Simulation summary

* 4H-silicon carbide, complex of N in an interstitial position and a N-for-C substitution, 4H polytype, charge 0, Cs symmetry, local vibrational mode: the highest of 5, shared by the defect's N and N: r2SCAN fraction of the mode's kinetic energy on the other of the two defect N atoms 0.51, fractional contribution of one of the defect's two nitrogen atoms to the kinetic energy of the mode 0.47, inclination to the c axis of the motion of the other atom of the defect's nitrogen pair 68 degrees
* monoclinic hafnium oxide [P2_1/c, monoclinic], complex of a N-for-O substitution and a Ca-for-Hf substitution, charge +1, at a 3-fold site of O, C1 symmetry, local vibrational mode: the only one, mainly a stretch of O-N: r2SCAN KE(defect N)/KE(mode) 0.55, modal KE fraction (O neighbour, 1.27 Å from defect N) 0.45